Formula	System	Theory	Remark	Carbon 1s ionisation energy referred to the adsorbate-free surface's vacuum level after calibration against a single measured line [eV]
dried a-SiO2 with strained, exposed Si atoms and 1.4 free OH groups per nm²	C atom (in C3H5O2; bonded to 2 H and 2 C) of reacted EtCOOH (split into C3H5O2 (on Si) and H (on O)), θ = 0.69 nm⁻²	PBEsol ΔSCF on r2SCAN+rVV10 geometries	its lab check passed, but had no case like this; one small patch, and a learned potential made the glass; the surface is metastable, as it has a lower form; other products may be lower	291.44